Computed values

We ran r2SCAN on CoCr2B2 (Immm) and found that its σ_abs/V for a small spherical nanoparticle in water at λ = 400–700 nm is 12 μm²/μm³ and its σ_abs/V for a small spherical nanoparticle in water at λ = 700–1350 nm is 3.0 μm²/μm³.
When UOI3 (C2/m) is calculated with r2SCAN+rVV10 shifted to the HSE06 gap, the calculated absorption onset relative to the band gap is 0.08 eV, the direct absorption edge (α = 10 μm⁻¹) is 2.08 eV, the 589 nm absorption coefficient due to k-conserving transitions is 11 per μm and the theoretical maximum power conversion efficiency of a 0.5 μm thick solar cell from direct absorption is 30.5 %.
When InCu2Sr2 (Cmmm) is calculated with r2SCAN, the CIELAB lightness is 77, the color coordinate a* is 7, the CIELAB b* is 11 and the chroma (C*_ab) is 13.
When AuTa2C (R-3m) is calculated with r2SCAN, the interband part of Im ε(ω) at a photon energy of 0.5 eV is 18, the interband part of Im ε(ω) at a photon energy of 0.75 eV is 22, the interband part of Im ε(ω) at a photon energy of 1 eV is 24, the interband part of Im ε(ω) at a photon energy of 1.25 eV is 22, the interband part of Im ε(ω) at a photon energy of 1.5 eV is 23 and the interband part of Im ε(ω) at a photon energy of 2 eV is 20.
When AgNi2AsO6 (R3) is calculated with r2SCAN+U, the modulus of rigidity is 74.7 GPa, the E is 197 GPa, the Poisson's ratio is 0.32, the mass density is 6.36 g/cc, the incompressibility K is 179 GPa and the A^U is 0.10.
When Hf2ScN3 (P-3m1) is calculated with r2SCAN, the real dielectric function ε_1(633 nm) is -9.7 and the optical dielectric constant (imaginary part, 633 nm) is 1.4.
When Pd12NiFe3 (P4/mmm) is calculated with r2SCAN, the mean Bader basin volume V_Bader of Fe is 10.7 Å3, the mean Bader basin volume V_Bader of Ni is 11.4 Å3 and the mean Bader basin volume V_Bader of Pd is 15.5 Å3.
When Sc8Fe2Zn (Imm2) is calculated with r2SCAN, the largest spin magnetic moment in an atom-centered sphere is 2.37 μ_B and the energy of the lowest competing magnetic order relative to the lowest altermagnetic order is -13 meV per magnetic atom.
We ran r2SCAN+U on A-site-ordered perovskite Mn4Cu3SmO12 and found that its interband part of Im ε(ω) at a photon energy of 0.5 eV is 4.6, its interband part of Im ε(ω) at a photon energy of 0.75 eV is 2.1, its interband part of Im ε(ω) at a photon energy of 1 eV is 1.5, its interband part of Im ε(ω) at a photon energy of 1.25 eV is 1.4, its interband part of Im ε(ω) at a photon energy of 1.5 eV is 2.1 and its interband part of Im ε(ω) at a photon energy of 2 eV is 3.5.
When Pd2Mg4Y (P42/mnm) is calculated with r2SCAN, the interband part of Im ε(ω) at a photon energy of 0.5 eV is 120, the interband part of Im ε(ω) at a photon energy of 0.75 eV is 82, the interband part of Im ε(ω) at a photon energy of 1 eV is 48, the interband part of Im ε(ω) at a photon energy of 1.25 eV is 29, the interband part of Im ε(ω) at a photon energy of 1.5 eV is 18 and the interband part of Im ε(ω) at a photon energy of 2 eV is 10.
When La4ZnTe3 (Cmmm) is calculated with r2SCAN+rVV10, the NN La–Zn separation is 3.12 angstrom and the NN La–Te separation is 3.21 angstrom.
We ran r2SCAN on Sc2Ag2In (P4/mbm) and found that its (ρλ)_max (worst transport axis) is 29.3 ×10⁻¹⁶ Ω m².
When InPt2Ti2 (P4/mbm) is calculated with r2SCAN, the ħω_p (intraband, unscreened) is 4.06 eV, the smallest principal value of unscreened ħω_p is 2.79 eV, the lowest plasmon energy ħω_pl is 12.87 eV, the fraction of incident sunlight absorbed by an opaque specimen is 41 %, the luminous transmittance of a 10 nm thick film is 19 % and the width of the energy range where the principal components of Re ε differ in sign is 0.00 eV.
When MnMg2N3 (Cmc21) is calculated with r2SCAN, the electric field gradient V_zz at Mg is 0.90 ×10²¹ V/m², the EFG asymmetry parameter η at the Mg site is 0.31, the Mg NQCC (absolute value) is 4.31 MHz, the highest pure quadrupole resonance frequency of magnesium is 1.27 MHz, the electric field gradient V_zz at Mn is 2.66 ×10²¹ V/m² and the EFG asymmetry parameter η at the Mn site is 0.30.
When C20H15AuN2Sn (C2/c) is calculated with r2SCAN+rVV10, the mean Bader basin volume V_Bader of N is 20.7 Å3, the mean Bader basin volume V_Bader of H is 6.7 Å3, the mean Bader basin volume V_Bader of Au is 29.8 Å3, the mean Bader basin volume V_Bader of Sn is 15.9 Å3 and the mean Bader basin volume V_Bader of C is 12.0 Å3.
When K3GdB6H24 (P21/c) is calculated with r2SCAN, the modulus of rigidity is 7.0 GPa, the E is 17.9 GPa, the Poisson's ratio is 0.28, the mass density is 1.69 g/cc, the incompressibility K is 13.6 GPa and the A^U is 0.43.
When MnNiSe3 (R-3) is calculated with HSE06, the calculated electronic band gap is 0.00 eV.
We ran r2SCAN+SOC on EuSr3Cl8 (I4/mmm) and found that its spin magnetization is 0.24 T.
When CrSnGeO6 (P42nm) is calculated with HSE06, the largest sphere-integrated Cr moment magnitude is 1.74 μ_B.
When C8H10N2OS (P-1) is calculated with HSE06, the calculated electronic band gap is 4.35 eV.
When ZnLi2GeBr6 (P1) is calculated with r2SCAN+rVV10, the hole effective mass along a direction 9° from [111] is 0.99 m0, the hole effective mass along a direction 17° from [01−1] is 2.7 m0 and the hole effective mass along a direction 11° from [1−1−1] is 3.8 m0.
We ran r2SCAN on Au7Ge (Fm-3m) and found that its modulus of rigidity is 16.2 GPa, its E is 46.7 GPa, its Poisson's ratio is 0.44, its mass density is 17.1 g/cc, its incompressibility K is 139 GPa and its A^U is 0.38.
We ran r2SCAN on ZrEuS3 (Pnma) and found that its NN Zr–S separation is 2.47 angstrom and its NN Eu–S separation is 2.96 angstrom.
When Ti6Ge2Sb (P-62m) is calculated with r2SCAN, the occupation n_3d per Ti atom is 3.0, the Ti 3d-band center vs. E_F (occupied states) is -1.47 eV, the occupation n_4s per Ge atom is 1.4, the Ge 4s-band center vs. E_F (occupied states) is -9.10 eV, the occupation n_4p per Ge atom is 3.3 and the Ge 4p-band center vs. E_F (occupied states) is -2.98 eV.